Calculated properties

DFT (PBEsol) predicts that GaAlN2 (space group R3m) (-1% biaxial strain in the (0001) plane) has a min. optical phonon freq. at Γ (imag. as negative) of 174.2 cm-1, an average κL at 300 K of 156.8 W/(m·K), an in-plane (⊥ c) lattice thermal conductivity at 300 K of 177.4 W/(m·K), a lattice contribution to the c-axis thermal conductivity at 300 K of 115.4 W/(m·K) and an average lattice thermal conductivity of the isotopically pure crystal at 300 K of 172.4 W/(m·K).